compound  case  theory  remark  result
α-cristobalite SiO2(101) with 4.9 single silanols per nm²  reaction O-WF5* + H2S → O-WF4(SH)* + HF (co-reactant's ligand exchange; following O-H* + WF6 → O-WF5* + HF; the grafted W is bonded to one O of the surface), 1.63 nm² cell  transition-state theory on HSE06-D3(BJ)//r²SCAN+rVV10 with a ωB97M-V cluster correction  r2SCAN+rVV10 missed its lab check on barriers; a higher saddle may lie on the way  log10 of the reaction rate per free site (s⁻¹) from the gas phase at 1 Torr and 100 °C -11.6; log10 of the reaction rate per free site (s⁻¹) from the gas phase at 1 Torr and 200 °C -9.2; log10 of the reaction rate per free site (s⁻¹) from the gas phase at 1 Torr and 300 °C -7.7; log10 of the reaction rate per free site (s⁻¹) from the gas phase at 1 Torr and 400 °C -6.6; lg(k/s⁻¹) for passage over the barrier from the adsorbed state at 100 °C -6.6; lg(k/s⁻¹) for passage over the barrier from the adsorbed state at 200 °C -3.3
(111) surface of germanium with every outermost atom terminated by a single hydrogen atom  etch step (*Ge)GeHF2 + HF(g) → *GeH + GeHF3(g) (HF breaking the last Ge-Ge back bond), simulation box with 1.25 nm² in-plane area  transition-state theory on rev-vdW-DF2//r²SCAN+rVV10  r2SCAN+rVV10 missed its lab check on barriers  log10 of the reaction rate per free site in s⁻¹ from the gas phase at 1 Torr and 25 °C -19.1; log10 of the reaction rate per free site in s⁻¹ from the gas phase at 1 Torr and 250 °C -9.6; log10 of the reaction rate per free site in s⁻¹ from the gas phase at 1 Torr and 600 °C -4.3; log10 of the rate constant in s⁻¹ for passage from the adsorbed state through the TS at 25 °C -14.9; log10 of the rate constant in s⁻¹ for passage from the adsorbed state through the TS at 250 °C -3.3; log10 of the rate constant in s⁻¹ for passage from the adsorbed state through the TS at 600 °C 2.9